Computed values

Task: estimate the r²SCAN+rVV10 result for C4H14Cl2N2O [C2/c] (remark: elastically unstable).
Answer: density 1.48 g/cm³